DFT results

Crystal; Case; Theory; Remark; Result
bcc Mo(110) / 1 atomic plane of hcp Ti(0001) / bcc Mo(110) junction; listed bottom to top, 15:14:15 surface-cell match, strain ≤ 0.9%, close-packed rows parallel; RPBE; "the same calculation in r2SCAN missed its lab check; an idealized interface; a layer is distorted or partly rebuilt"; work of adhesion between the Ti and the upper Mo 4.53 J/m²
coincidence interface of Al-terminated θ-CuAl2(001) with TiN(001); 1:4 surface unit cells, twist angle 0°, in-plane strain in TiN of 0.3% and 0.3%; PBEsol; "the same calculation in r2SCAN missed its lab check; an idealized interface"; "work of adhesion, Wad 1.88 J/m²; ideal work of separation, with no transfer of interfacial atoms between the faces 1.88 J/m²"
the C49 ZrSi2(001) / 7 atomic planes of N-terminated rock-salt TiN(111) / C49 ZrSi2(001) junction; listed from the bottom up, matched at 4:15:4 surface cells, strained by up to 3.8%, each crystal's close-packed rows turned from the last one's by 5° then 5°; PBEsol; "the same calculation in r2SCAN missed its lab check; an idealized interface; a lower structure may exist"; work of adhesion, TiN and upper ZrSi2 3.46 J/m²
hcp Ru(0001) / Os2Al3-type Os2Al3(110) junction; bottom-up sequence, lattice matching 15:3 (surface cells), largest strain 1.3%, in-plane rotation of close-packed rows 26° per successive crystal; RPBE; "the same calculation in r2SCAN missed its lab check; an idealized interface"; work of adhesion between the lower Ru and the upper Os2Al3 3.63 J/m²
bcc Mo(110) / I4/mmm Al4Ca(100) junction; bottom-up sequence, lattice matching 21:3 (surface cells), largest strain 0.8%, in-plane rotation of close-packed rows 9° per successive crystal; RPBE; "the same calculation in r2SCAN missed its lab check; an idealized interface"; work of adhesion between the lower Mo and the upper Al4Ca 2.60 J/m²
Si-terminated fluorite CoSi2(111) / Si-terminated fluorite NiSi2(111) junction; layers bottom-up, max. strain 0.7%, close-packed directions parallel; r²SCAN; "this method missed its lab check; an idealized interface"; work of adhesion (W_adh) between the lower CoSi2 slab and the upper NiSi2 slab 3.03 J/m²
bcc Mo(110) / 7 atomic planes of Ta-terminated WC-type TaN(0001) / bcc Mo(110) junction; listed bottom to top, 15:14:15 surface-cell match, strain ≤ 0.9%, close-packed rows parallel; RPBE; "the same calculation in r2SCAN missed its lab check; an idealized interface"; Wad between the TaN and the upper Mo 5.07 J/m²
bcc W(110) / one sheet of 2H-TaS2 / bcc W(110) junction; bottom first, surface-cell ratio 11:8:11, strained no more than 2%, each crystal rotated 11° then 11° from the previous one measured between close-packed rows, zigzag rows of the sheet; r²SCAN+rVV10; "the same calculation in r2SCAN missed its lab check; an idealized interface"; work of adhesion (between the 2H-TaS2 and the upper W) 2.02 J/m²
Ta-terminated rock-salt TaN(111), 7 atomic planes thick, sandwiched between CsCl-type RhAl(110); bottom layer first, near-coincidence cell with 8, 12 and 8 surface unit cells, strain no more than 2.9%, twist angles between neighbouring crystals' close-packed directions θ1 = 7°, θ2 = 7°; RPBE; "the same calculation in r2SCAN missed its lab check; an idealized interface; a layer is distorted or partly rebuilt"; work of adhesion, TaN and upper RhAl 3.09 J/m²
Mo(110) under a methylated silica monolayer that faces it with 2 methyl groups and 2 hydroxyl groups per Si8O12 cell; model low-k dielectric; RPA; "not checked against measurements; an idealized interface; sensitive to the k-points"; work of adhesion, Wad 0.126 J/m²
bcc Mo(110) / Ta-terminated CuAl2-type Ta2Si(110) junction; bottom-up sequence, lattice matching 10:3 (surface cells), largest strain 2%, in-plane rotation of close-packed rows 1° per successive crystal; r²SCAN; "this method missed its lab check; an idealized interface"; work of adhesion between the lower Mo and the upper Ta2Si 4.08 J/m²
fcc Cu(111) / fluorite PtAl2(110) junction; bottom-up sequence, lattice matching 14:3 (surface cells), largest strain 2.4%, in-plane rotation of close-packed rows 4° per successive crystal; r²SCAN; "this method missed its lab check; an idealized interface"; work of adhesion between the lower Cu and the upper PtAl2 2.57 J/m²
coincidence interface of NiAl(110) with Al-terminated α-Al2O3(0001); 8:5 surface unit cells, twist angle 0°, in-plane strain in Al2O3 of -1.8% and -3.7%; r²SCAN; "this method missed its lab check; an idealized interface; the partner is strained, as a thick film wouldn't be; a lower structure may exist; the conductor's atoms have changed the termination"; work of adhesion, Wad 1.97 J/m²
N-terminated rock-salt TaN(111) / Al-terminated θ-CuAl2(110) junction; bottom-up sequence, lattice matching 7:3 (surface cells), largest strain 1.6%, in-plane rotation of close-packed rows 17° per successive crystal; RPBE; "the same calculation in r2SCAN missed its lab check; an idealized interface"; work of adhesion (W_adh) between the lower TaN slab and the upper CuAl2 slab 0.43 J/m²
the bcc W(110) / D513 Ni2Al3(11-20) junction; listed from the bottom up, matched at 9:2 surface cells, strained by up to 1.6%, each crystal's close-packed rows turned from the last one's by 12°; r²SCAN; "this method missed its lab check; an idealized interface"; work of adhesion between the lower W and the upper Ni2Al3 3.95 J/m²
the coincidence interface of Al-terminated θ-CuAl2(001) with O-terminated α-quartz SiO2(0001); matched at 3:5 surface cells, rotated by 15°, SiO2 strained by 3.5% and -0.4%; PBEsol; "the same calculation in r2SCAN missed its lab check; an idealized interface; the partner is strained, as a thick film wouldn't be; a lower structure may exist; the partner has distorted; the bare oxygen-rich face may have a lower form"; "work of adhesion, Wad 5.45 J/m²; ideal work of separation, with no transfer of interfacial atoms between the faces 5.44 J/m²"
the fcc Cu(111) / 2 atomic planes of bcc Ta(110) / fcc Cu(111) junction; listed from the bottom up, matched at 14:10:14 surface cells, strained by up to 2.1%, each crystal's close-packed rows turned from the last one's by 9° then 9°, the two leads twinned; r²SCAN; "this method missed its lab check; an idealized interface"; work of adhesion between the Ta and the upper Cu 3.52 J/m²
the coincidence interface of Ru(0001) with Si-terminated 3C-SiC(111); matched at 4:3 surface cells, rotated by 30°, SiC strained by 1.4% and 1.4%; RPBE; "the same calculation in r2SCAN missed its lab check; an idealized interface"; work of adhesion, Wad 3.58 J/m²
coincidence interface of Mo(110) with N-terminated wurtzite AlN(000-1); 6:5 surface unit cells, twist angle 19.5°, in-plane strain in AlN of 1.4% and -0.6%; r²SCAN; "this method missed its lab check; an idealized interface"; work of adhesion, Wad 4.03 J/m²
B20 CoSi(001) / 7 atomic planes of Ti-terminated rock-salt TiN(111) / B20 CoSi(001) junction; bottom layer first, near-coincidence cell with 5, 12 and 5 surface unit cells, strain no more than 2.4%, twist angles between neighbouring crystals' close-packed directions θ1 = 7°, θ2 = 7°; PBEsol; "the same calculation in r2SCAN missed its lab check; an idealized interface"; work of adhesion, TiN and upper CoSi 4.21 J/m²
bcc Mo(001) / fcc Rh(001) junction; bottom-up sequence, lattice matching 10:13 (surface cells), largest strain 1.4%, in-plane rotation of close-packed rows 15° per successive crystal; r²SCAN; "this method missed its lab check; an idealized interface; it has moments that may be an artifact"; Mo/Rh work of adhesion, Mo lower and Rh upper 4.85 J/m²
fcc Rh(111) / 7 atomic planes of N-terminated WC-type TaN(0001) / fcc Rh(111) junction; layers given from bottom to top, coincidence supercell of 16:13:16 surface cells, strain ≤ 1%, close-packed directions rotated by 14° then 14° from one crystal to the next, leads in twin orientation; r²SCAN; "this method missed its lab check; an idealized interface; it has moments that may be an artifact"; Wad between the TaN and the upper Rh 2.54 J/m²
interface between hcp Os(0001) and bcc Mo(110); bottom-up sequence, lattice matching 15:14 (surface cells), largest strain 0.7%, in-plane rotation of close-packed rows 11° per successive crystal; PBEsol; "the same calculation in r2SCAN missed its lab check; an idealized interface"; Os/Mo work of adhesion, Os lower and Mo upper 5.46 J/m²